DFT results

Calculations on the O-vacancy pair (ON–VGa) in wurtzite GaN (overall spin moment 2 μB when the defect charge is 0, 1 μB when it is -1) with DD-r²SCAN (remark: the spin is unsure; such values missed their lab check) yield a lattice relaxation energy in charge state 0, starting from the relaxed structure of charge state -1 of 0.57 eV, a Huang–Rhys factor on the q = 0 potential energy surface, starting from the q = -1 structure of 13, an effective vibrational quantum ħΩ at charge 0 along the generalized coordinate Q between charge states 0 and -1 of 36 meV, a lattice relaxation energy in charge state -1, starting from the relaxed structure of charge state 0 of 0.64 eV, a Huang–Rhys factor on the q = -1 potential energy surface, starting from the q = 0 structure of 15 and an effective vibrational quantum ħΩ at charge -1 along the generalized coordinate Q between charge states 0 and -1 of 38 meV. With r²SCAN molecular dynamics, we obtain for one impact of a neutral 25 eV Ar atom on H-passivated Si(111) (one H per top Si) after 5.2 per nm² of H-to-F exchange (incident along the surface normal, aim point 0.1 Å from the topmost Si, trajectory 0.10 Å from H (1.5 Å above the top) and 0.10 Å from a top Si, T = 0 K) (remark: not checked against measurements; one trajectory, not a mean) a number of unrestored bonds in the slab between the remaining atoms, after relaxing of 3 and a bond formation count in the slab between the remaining atoms, after relaxing of 7.